orthorhombic PtGe by r²SCAN => width of the hyperbolic range of photon energy 0.00 eV, chroma C* 4, lightness L* 76, redness a* -1, yellowness b* -4, least plasma energy over polarisations 4.27 eV